Computed values

| formula | space group | system | functional | result |
|---|---|---|---|---|
| Nd2CuSn6 | Cmmm | (131) surface | the study of adsorption in BEEF-vdW (on RPBE's structures) | standard deviation σ_BEEF of the binding energy of adsorbed OH 0.24 eV; standard deviation σ_BEEF of the binding energy of adsorbed OOH 0.34 eV; σ_BEEF-vdW(ΔE_ads(OH) − ΔE_ads(OOH)) 0.20 eV |
| Zn3Au2Ba(001) surface | No. 12 | - | the study of adsorption in BEEF-vdW (on RPBE's structures) | standard deviation σ_BEEF of the binding energy of adsorbed OH 0.34 eV; standard deviation of the chlorine adsorption energy over the BEEF-vdW ensemble 0.28 eV; standard deviation of E_ads(Cl) − E_ads(OH) over the BEEF-vdW ensemble 0.10 eV |
| Cu2HfGa | P63/mmc | (11-20) surface | the study of adsorption in BEEF-vdW (on RPBE's structures) | standard deviation σ_BEEF of the binding energy of adsorbed OH 0.20 eV; standard deviation of the chlorine adsorption energy over the BEEF-vdW ensemble 0.17 eV; standard deviation of E_ads(Cl) − E_ads(OH) over the BEEF-vdW ensemble 0.06 eV |
| In3PdMg6(31-1) surface | No. 11 | - | the study of adsorption in BEEF-vdW (on RPBE's structures) | standard deviation σ_BEEF of the binding energy of adsorbed OH 0.38 eV; standard deviation of the chlorine adsorption energy over the BEEF-vdW ensemble 0.29 eV; standard deviation of E_ads(Cl) − E_ads(OH) over the BEEF-vdW ensemble 0.14 eV |